{"formula": "monoclinic I6InY", "sg": "C2, no. 5", "xc": "r2SCAN", "hole mass (harmonic mean over directions) [m_e]": 1.192}
{"formula": "monoclinic AsCoP", "sg": "P2_1/c, no. 14", "xc": "WC", "hole mass (harmonic mean over directions) [m_e]": 0.468}
{"formula": "Hf2Pt3S7Se3", "sg": "Cm", "case": "sheet, 1 layer", "xc": "rVV10", "hole mass (harmonic mean over directions) [m_e]": 0.243}
{"formula": "Sr2WO5", "sg": "C2", "xc": "mBEEF", "remark": "doubtful", "hole mass (harmonic mean over directions) [m_e]": 3.203}
{"formula": "monoclinic Rb2Se5", "sg": "C2/m, no. 12", "xc": "PBEsol", "hole mass (harmonic mean over directions) [m_e]": 0.468, "shear modulus (Hill average) [GPa]": 10.48, "Young's modulus (Hill average) [GPa]": 26.43, "Poisson's ratio (Hill average)": 0.261, "longitudinal speed of sound in a polycrystal [km/s]": 2.683}
{"formula": "monoclinic ordered BiSbS1.5Te1.5", "sg": "Pm, no. 6", "case": "two-dimensional crystal, 1 layer thick", "xc": "r²SCAN+D3(BJ)", "hole mass (harmonic mean over directions) [m_e]": 0.429}
{"formula": "monoclinic OsRuTe4", "sg": "P2/m, no. 10", "xc": "r²SCAN+SOC", "hole mass (harmonic mean over directions) [m_e]": 0.381}
{"formula": "orthorhombic S2Sc2Te", "sg": "Immm, no. 71", "xc": "PBEsol", "hole mass (harmonic mean over directions) [m_e]": 0.249, "shear modulus (Hill average) [GPa]": 32.22, "Young's modulus (Hill average) [GPa]": 80.45, "Poisson's ratio (Hill average)": 0.249, "longitudinal speed of sound in a polycrystal [km/s]": 4.985}
{"formula": "monoclinic Al3GaIn2N7Sc", "sg": "Cm, no. 8", "xc": "r2SCAN", "hole mass (harmonic mean over directions) [m_e]": 0.918, "energy of mixing from ScGa3Al3N7 and ScIn3Al3N7 in the Cm structure [meV/atom]": 4.129}
{"formula": "tetragonal AuI4K5", "sg": "I4/mmm, no. 139", "xc": "LDA", "hole mass (harmonic mean over directions) [m_e]": 8.751}
{"formula": "tetragonal AgBS2", "sg": "I-42d, no. 122", "xc": "r2SCAN", "remark": "doubtful", "hole mass (harmonic mean over directions) [m_e]": 0.814}
{"formula": "tetragonal HI2Rb", "sg": "I4/mcm, no. 140", "xc": "PBEsol", "hole mass (harmonic mean over directions) [m_e]": 0.762, "shear modulus (Hill average) [GPa]": 5.14, "Young's modulus (Hill average) [GPa]": 13.16, "elastic constant C11 [GPa]": 19.19, "elastic constant C12 [GPa]": 9.79, "elastic constant C13 [GPa]": 6.05}
{"formula": "trigonal ordered Ga0.5Al0.5Se0.5S0.5", "sg": "P3m1, no. 156", "case": "two-dimensional crystal, 4 layers thick", "xc": "rVV10", "hole mass (harmonic mean over directions) [m_e]": 2.984}
{"formula": "LuGaO3", "sg": "R-3c", "xc": "HSE06", "hole mass (harmonic mean over directions) [m_e]": 1.121}
{"formula": "orthorhombic Ag2SiTe3", "sg": "Cmc2_1, no. 36", "xc": "MGGAC", "hole mass (harmonic mean over directions) [m_e]": 0.596}
{"formula": "triclinic ordered Mg0.5Cd0.25Hg0.25Te0.5Se0.5", "sg": "P1, no. 1", "xc": "PBEsol", "hole mass (harmonic mean over directions) [m_e]": 0.247, "shear modulus (Hill average) [GPa]": 13.57, "Young's modulus (Hill average) [GPa]": 36.84, "highest zone-centre vibration of the computed cell [cm⁻¹]": 285.3, "energy of mixing from Mg2CdHgTe4 and Mg2CdHgSe4 in the I-4 structure [meV/atom]": 5.712, "Poisson's ratio (Hill average)": 0.358}
{"formula": "Li2LaSbO4", "sg": "Imma", "xc": "r2SCAN", "hole mass (harmonic mean over directions) [m_e]": 0.208}
{"formula": "rhombohedral AlCl3", "sg": "R-3, no. 148", "case": "two-dimensional crystal, 4 layers thick", "xc": "r²SCAN+rVV10", "remark": "doubtful", "hole mass (harmonic mean over directions) [m_e]": 2.038}
{"formula": "tetragonal ordered Cd0.8Zn0.2Se0.2Te0.8", "sg": "I-4m2, no. 119", "xc": "optPBE-vdW", "hole mass (harmonic mean over directions) [m_e]": 0.141}
{"formula": "tetragonal Ag2NaPS4", "sg": "I-42m, no. 121", "xc": "r2SCAN", "hole mass (harmonic mean over directions) [m_e]": 0.743, "shear modulus (Hill average) [GPa]": 10.78, "Young's modulus (Hill average) [GPa]": 29.94, "elastic constant C11 [GPa]": 64.87, "elastic constant C12 [GPa]": 39.21, "elastic constant C13 [GPa]": 41.69}
{"formula": "rhombohedral BrH2Lu", "sg": "R-3m, no. 166", "xc": "rev-vdW-DF2", "hole mass (harmonic mean over directions) [m_e]": 0.215}
{"formula": "monoclinic MnO4Pd", "sg": "C2/m, no. 12", "xc": "r2SCAN", "remark": "not the ground state; doubtful", "hole mass (harmonic mean over directions) [m_e]": 2.693}
{"formula": "Sb4SSeTe4", "sg": "Cm", "case": "sheet, 2 layers", "xc": "r²SCAN+D3(BJ)", "hole mass (harmonic mean over directions) [m_e]": 0.692}
{"formula": "monoclinic Br6GeMn2", "sg": "C2/m, no. 12", "xc": "LDA+U", "remark": "doubtful: differences from other cells or methods may come from unequal k-meshes, smearings or other settings", "hole mass (harmonic mean over directions) [m_e]": 1.064}